{"formula": "BaVOF4", "sg": "Fdd2", "xc": "r2SCAN+U and HSE06", "total (electronic + ionic) dielectric constant": 13}
{"formula": "CoSeO3·H2O", "sg": "P21/c", "xc": "r2SCAN+U+rVV10 and HSE06", "total (electronic + ionic) dielectric constant": 6}
{"formula": "CuAuS4", "sg": "P2/c", "xc": "r²SCAN", "total (electronic + ionic) dielectric constant": 20}
{"formula": "LaSnSbO6", "sg": "P312", "xc": "r²SCAN", "total (electronic + ionic) dielectric constant": 14}
{"formula": "K2CoCl4", "sg": "P21/c", "xc": "r2SCAN+U+rVV10 and HSE06", "total (electronic + ionic) dielectric constant": 5}
{"formula": "SmMnSbO", "sg": "P4/nmm", "xc": "r2SCAN and PBEsol+U", "total (electronic + ionic) dielectric constant": 21}
{"formula": "LiPF6", "sg": "R-3", "xc": "r²SCAN", "total (electronic + ionic) dielectric constant": 5}
{"formula": "SrIn2Se4", "sg": "Cccm", "xc": "r2SCAN and r2SCAN+rVV10", "total (electronic + ionic) dielectric constant": 11}